Computed values

KRbNa2ZrS3Se in Cm by GGA-PBEsol => long-wavelength refractive index (mean over directions) 1.748
hafnium germanate (HfGeO<sub>4</sub>) in I4<sub>1</sub>/amd by GGA-PBEsol => long-wavelength refractive index (mean over directions) 2.086, birefringence (extraordinary less ordinary index) 0.125
ordered In<sub>0.5</sub>Ga<sub>0.5</sub>S in Pmn2<sub>1</sub> by GGA-PBEsol => long-wavelength refractive index (mean over directions) 3.178
Ca2LaTaO6 in R-3 by GGA-PBEsol => long-wavelength refractive index (mean over directions) 2.106, birefringence (extraordinary less ordinary index) -0.004
Ga2SSe2 in I41md by GGA-PBEsol => long-wavelength refractive index (mean over directions) 2.411
aluminium orthovanadate (AlVO<sub>4</sub>) in Cmcm by GGA-PBEsol => long-wavelength refractive index (mean over directions) 2.035
SrCa<sub>2</sub>S<sub>3</sub> in P-3m1 by GGA-PBEsol => long-wavelength refractive index (mean over directions) 2.260, birefringence (extraordinary less ordinary index) 0.004
La4Y2O9 in P3m1 by GGA-PBEsol => long-wavelength refractive index (mean over directions) 2.188, birefringence (extraordinary less ordinary index) -0.030
Li<sub>4</sub>ZnN<sub>2</sub> in R-3m by GGA-PBEsol => long-wavelength refractive index (mean over directions) 2.367, birefringence (extraordinary less ordinary index) 0.512
Al6P5As in P-4m2 by GGA-PBEsol => long-wavelength refractive index (mean over directions) 2.922
Ac<sub>4</sub>N<sub>2</sub>Se<sub>3</sub> in C2/m by r²SCAN => long-wavelength refractive index (mean over directions) 2.439
AgAlSiTe<sub>4</sub> in I-4 by GGA-PBEsol => long-wavelength refractive index (mean over directions) 3.287
SrBaNI in P-6m2 by GGA-PBEsol => long-wavelength refractive index (mean over directions) 2.455
CsScS<sub>2</sub> in P-3m1 by GGA-PBEsol => long-wavelength refractive index (mean over directions) 2.475
ScGe<sub>2</sub>NbO<sub>8</sub> in I-4m2 by GGA-PBEsol => long-wavelength refractive index (mean over directions) 2.253, birefringence (extraordinary less ordinary index) 0.131
KYTe<sub>2</sub> in P-3m1 by GGA-PBEsol => long-wavelength refractive index (mean over directions) 2.620
ordered MgS<sub>0.25</sub>Se<sub>0.5</sub>Te<sub>0.25</sub> in P-4m2 by GGA-PBEsol => long-wavelength refractive index (mean over directions) 2.218, birefringence (extraordinary less ordinary index) 0.002
Ga4C2SSe in I-4 by GGA-PBEsol => long-wavelength refractive index (mean over directions) 2.923
PbCaS<sub>2</sub> in R-3m by GGA-PBEsol => long-wavelength refractive index (mean over directions) 2.778
MgZrIrIn in F-43m by DFT-LDA => long-wavelength refractive index (mean over directions) 4.482, birefringence (extraordinary less ordinary index) 0.000
Sn2GeSiO8 in Cmmm by GGA-PBEsol => long-wavelength refractive index (mean over directions) 2.086
ordered Mg<sub>0.75</sub>Cd<sub>0.25</sub>Se in R-3m by r²SCAN => long-wavelength refractive index (mean over directions) 2.555
zinc metavanadate (ZnV<sub>2</sub>O<sub>6</sub>) in C2 by GGA-PBEsol => long-wavelength refractive index (mean over directions) 2.170
CaLaNS in R3m by GGA-PBEsol => long-wavelength refractive index (mean over directions) 2.660
CdZn3S3Se in P3m1 by GGA-PBEsol => long-wavelength refractive index (mean over directions) 2.546
RaSnO<sub>3</sub> in Pm-3m by DFT-LDA (remark: doubtful) => long-wavelength refractive index (mean over directions) 2.342
Ca<sub>2</sub>PbTe<sub>3</sub> in P-3m1 by GGA-PBEsol => long-wavelength refractive index (mean over directions) 3.078
KNa<sub>2</sub>SbO<sub>4</sub> in I-42m by GGA-PBEsol => long-wavelength refractive index (mean over directions) 1.698, birefringence (extraordinary less ordinary index) 0.017
CsLiZnO<sub>2</sub> in P3m1 by GGA-PBEsol => long-wavelength refractive index (mean over directions) 2.076
Al4PAs3 in P-4m2 by GGA-PBEsol => long-wavelength refractive index (mean over directions) 3.038
CsLiS in P-6m2 by GGA-PBEsol => long-wavelength refractive index (mean over directions) 2.025, birefringence (extraordinary less ordinary index) 0.169
zinc telluride (ZnTe) in Pnma by GGA-PBEsol (remark: doubtful) => long-wavelength refractive index (mean over directions) 2.760 [lab value: ZnTe (cubic, F-43m): refractive index = 2.99 (at 633 nm)]